First-principles data

CrTiMo2N4 (space group Imma, orthorhombic) by DFT (PBEsol) -> average DOS within approximately ±0.4 eV of the Fermi level 0.588 states/eV per atom, spin polarisation in the vicinity of the Fermi level 16.95 %, max. atomic spin moment ms 2.434 μB